## reduced-density amorphous InGaZnO4 (ρ = 5.53 g cm⁻³), O atom (bonded to 1 In, 1 Ga and 2 Zn at 1.83 to 2.19 Å), non-defective cell, melt-quench realization 8
LAK on r2SCAN geometries results
remark: such values missed their lab check; a learned potential made the glass
quadrupole coupling C_Q of ¹⁷O: -2.00 MHz